Calculated properties

Compound, Symmetry, Theory, Formation energy [eV/atom]
triclinic WVO5, #2, r2SCAN+U, -2.30
hexagonal AlNiNd, #189, r²SCAN, -0.51
monoclinic VTlO3, #15, r²SCAN, -2.10
Er5TlGa2, I4/mcm, r²SCAN, -0.57
Al2N, R3m, r²SCAN, -0.99
orthorhombic CdY2Se4, #36, r2SCAN+rVV10, -1.74
orthorhombic TaTiCsO5, #62, HSE, -2.88
triclinic Rh2Ga27In3O48, #1, r2SCANh, -1.98